Calculated properties

Q: What does r²SCAN+rVV10 give for the (-111) facet of monoclinic HfO2 (space group P21/c) (with water at a chemical potential of -1.0 eV from a free molecule's energy at 0 K, lowest termination found) (remark: this method missed its lab check)?
A: The surface energy is 1.03 J/m².